DFT results

At the r²SCAN level, Ta$_{3}$C$_{2}$ (R$\bar{3}$m, rhombohedral) shows a volume of 13 Å³ per atom.

At the DSH level, K$_{2}$AcSbTe$_{4}$ (P2/m, monoclinic) shows a theoretical smallest direct gap of 2.116 eV.

At the LDA level, CaMnCr4Se8 (F-43m) shows a net magnetic moment of 1.2 μB per atom.

At the PBEsol level, Hf$_{3}$PdAg$_{2}$ (P4/mmm, tetragonal) shows a density of states within about 0.2 eV of the Fermi level of 1.108 states/eV per atom, a Drude plasma energy (mean over directions) of 4.539 eV, a Drude plasma energy (in the basal plane) of 4.836 eV, a Drude plasma energy (along c) of 3.877 eV, a resistivity times mean free path, ρλ (mean over directions) of 9.084 10⁻¹⁶ Ω m² and a resistivity times mean free path, ρλ (in the basal plane) of 8.102 10⁻¹⁶ Ω m².